We ran PBEsol on monoclinic Sc2TaNbO8 (space group P2, No. 3) (P2 ordering, 50% unlike pairs) and found that its atomic volume is 11.6 Å³ per atom.